DFT results

[r2SCAN] trigonal Sc₆Ta₃C₆S₂Br (P3̄m1): K_0 = 166 GPa
[r2SCAN] rhombohedral BaTh(BO₃)₂ (R3̄): K_0 = 86 GPa
[r2SCAN+rVV10] hexagonal NaMgH₃ (sodium magnesium hydride) (P6₃/mmc): K_0 = 32 GPa
[r2SCAN] orthorhombic NdWN₃ (Pca2₁): K_0 = 193 GPa
[r2SCAN+rVV10] monoclinic Y₂Mg₃ONSe₃Br (P2₁/m): K_0 = 74 GPa
[PBEsol] LiHf2N3 (P-3m1): K_0 = 147 GPa
[r2SCAN] orthorhombic V₃Mn₅Si₁₆ (Fmmm): K_0 = 197 GPa
[r2SCAN+rVV10] orthorhombic Cs₂Cd₃S₄ (Ibam): K_0 = 28 GPa
[r2SCAN] orthorhombic VNiB (Cmcm): K_0 = 262 GPa
[r2SCAN+rVV10] orthorhombic SrY₂Te₄ (Pnma): K_0 = 45 GPa
[r2SCAN] trigonal Fe₈Ga (P3̄m1): K_0 = 173 GPa
[r2SCAN] tetragonal Sc₃AsTe (P4/nmm): K_0 = 65 GPa
[r2SCAN] trigonal Ni₉Si₂As (P3̄m1): K_0 = 229 GPa
[r2SCAN+rVV10] SrIn2Se4 (Pnma): K_0 = 62 GPa
[r2SCAN+rVV10] triclinic PbTiSnO₆ (P1̄): K_0 = 184 GPa
[r2SCAN+rVV10] chalcocyanite (copper(II) sulfate): K_0 = 77 GPa
[r2SCAN] orthorhombic Sc₂Nb₅Ga₃Al₂₀ (Cmmm): K_0 = 120 GPa
[r2SCAN] cubic Pr₂Ti₂O₇ (praseodymium titanate) (Fd3̄m): K_0 = 195 GPa
[r2SCAN] tetragonal ordered TiCuGe₀.₅Si₀.₅ (I4mm): K_0 = 152 GPa
[r2SCAN] NaGa2Hf2N5 (P63mc): K_0 = 155 GPa
[r2SCAN] tetragonal HfRu₂In₂ (I4/mmm): K_0 = 149 GPa
[r2SCAN] monoclinic CuAlGeSiP₄ (Pc): K_0 = 96 GPa
[r2SCAN] hexagonal CuAg₅ (P6̄2m): K_0 = 109 GPa
[r2SCAN+rVV10] Ag4TiSnS6 (P3): K_0 = 76 GPa
[r2SCAN] orthorhombic La₁₅MoO₁₆Se₄S₈ (Pmm2): K_0 = 79 GPa
[r2SCAN] triclinic Mg₅Zn₁₄AlO(OH)₂₀F₁₉ (P1): K_0 = 107 GPa
[r2SCAN+rVV10] monoclinic GaNbSi₂₂O₄₈ (C2): K_0 = 39 GPa
[r2SCAN+rVV10] orthorhombic Dy₂Se₂S (Immm): K_0 = 53 GPa
[r2SCAN] cubic Ca₃MgHfSi₃O₁₂ (Ia3̄): K_0 = 143 GPa
[r2SCAN+D4] orthorhombic AgCuSb₂S₄ (Pmc2₁): K_0 = 49 GPa
[r2SCAN] MgCd2ZnO4 (Imma): K_0 = 161 GPa
[r2SCAN] rhombohedral TlRh₂O₄ (R3̄m): K_0 = 85 GPa